## V3W3Mo2 (100) surface (No. 71), 7.7 Å thick film
r²SCAN results
mean distance to the nearest neighbour: 2.523 Å
distance between the film's outermost nuclei: 6.299 Å
shortest distance between two atoms: 2.357 Å

## Sc2PbHfO6 (No. 146), Cd dopant on a Sc site (site 2 of 2), on 1 of 8 sublattice sites
GGA-PBEsol results
net spin moment of the cell: 0.926 μB
largest spin moment on one atom: 0.144 μB